First-principles data

r2SCAN run on RuTi in Pm-3m, diffusion of interstitial fluorine (remark: not checked against measurements) finished: classical energy barrier to three-dimensional migration (no ZPE) = 0.64 eV, migration energy for three-dimensional diffusion including zero-point energy = 0.64 eV